First-principles data

tetragonal P42/nmc phase of Hf$_{0.5}$Zr$_{0.5}$O$_{2}$ with La (6.25% of cation sites) and Sc (6.25% of cation sites), charge-balanced by vacancies on 3.12% of the O sublattice, no applied stress, one SQS realization with cell contents Hf$_{14}$Zr$_{14}$La$_{2}$Sc$_{2}$O$_{62}$ | HSE06 hybrid DFT (remark: not checked against measurements; the tetragonal cell is distorted, and is tetragonal only on average) | average high-frequency dielectric constant ε$_{∞}$ 4.50
Al/V co-substituted Pca2₁ HfO$_{2}$ (Al on 3.12% of cation sites, V on 3.12% of cation sites), no applied stress, one SQS realization with cell contents Hf$_{30}$AlVO$_{64}$ | DFT (PBEsol) (remark: not checked against measurements) | average high-frequency dielectric constant ε$_{∞}$ 5.25
Hf$_{0.5}$Zr$_{0.5}$O$_{2}$ with the monoclinic P21/c structure and dual cation substitution by Ga (6.25%) and Ta (6.25%), no applied stress, one SQS realization with cell contents Hf$_{14}$Zr$_{14}$Ga$_{2}$Ta$_{2}$O$_{64}$ | r2SCAN meta-GGA (remark: not checked against measurements) | average high-frequency dielectric constant ε$_{∞}$ 4.73
In/Nb co-substituted Pca2₁ HfO$_{2}$ (In on 3.12% of cation sites, Nb on 3.12% of cation sites), no applied stress, one SQS realization with cell contents Hf$_{30}$InNbO$_{64}$ | r2SCAN meta-GGA (remark: not checked against measurements) | average high-frequency dielectric constant ε$_{∞}$ 4.76